Simulation summary

* Cu2GeS3 (Cm), Pd substituting for Ge, 1 in 5: HSE06 near-Fermi-level density of states (DOS, window half-width ≈ 0.4 eV) 0.149 states/eV per atom
* CaNiSi₂(112̄0) (No. 194), film thickness 5.8 Å: r2SCAN computed band gap E_g 0.00 eV
* ZrAuCu (No. 107): MACE-MPA-0 (machine-learned potential) formation energy -0.36 eV atom⁻¹
* Rh4CoNi5 (C2/m), (100) surface, 12.8 Å film: MACE-MPA-0 (machine-learned potential) surface energy per unit area 2.26 J/m²
* SnPtSSe₃ (No. 156), neutral Pt vacancy, periodic cell with 24 atoms: optB88-vdW near-Fermi-level density of states (DOS, window half-width ≈ 0.4 eV) 0.230 states/eV per atom
* MgRhPdZn (No. 216), In substituting for Mg, on 1 of 8 sublattice sites: r2SCAN (remark: doubtful) near-Fermi-level density of states (DOS, window half-width ≈ 0.4 eV) 0.240 states/eV per atom
* CdO, thin (110)-oriented layer, approx. thickness 11 Å, Zn instead of the outermost Cd: HSE06 electron affinity χ 4.83 eV
* CoPdAu₂Sn₄ (No. 12): r2SCAN near-Fermi-level density of states (DOS, window half-width ≈ 0.2 eV) 0.468 states/eV per atom
* ε-TaN (No. 189): mTASK near-Fermi-level density of states (DOS, window half-width ≈ 0.4 eV) 0.089 states/eV per atom
* Cd₂Zn₂STe₃ (No. 8): HSE06 computed band gap E_g 0.89 eV
* TaVO₅ (No. 62), Re substituting for Ta, on 1 of 4 sublattice sites: B3LYP (remark: doubtful: the moment doesn't fit the electron count, so bands are partly filled on this k-mesh) computed largest gap near E_F 1.768 eV, computed energy gap between occupied and unoccupied states 0.000 eV, total magnetization of the cell 1.5 μB, largest atomic spin magnetic moment 0.649 μB
* MgIr₂Sn₂ (No. 13), Al substituting for Sn (4-fold site), on 1 of 12 sublattice sites: r2SCAN+SOC near-Fermi-level density of states (DOS, window half-width ≈ 0.4 eV) 0.366 states/eV per atom